* reaction Ni(dmap)* → Ni* + dmap* on Ni(111), dmap: 1-dimethylamino-2-propoxide: optB88-vdW//rev-vdW-DF2 (remark: the same calculation in rev-vdW-DF2 missed its lab check; close to its periodic image, so may depend on the cell's size; no saddle, as the path falls straight to the products) barrier along the proposed path, relative to the adsorbed reactant 0.75 eV
* carbon-doped ZrO$_2$, monoclinic P21/c polymorph, 3.12% cation-site doping, zero pressure, one Zr$_{31}$CO$_{64}$ SQS: HSE06 (remark: not checked against measurements) calculated energy band gap (counting any defect levels) 5.3 eV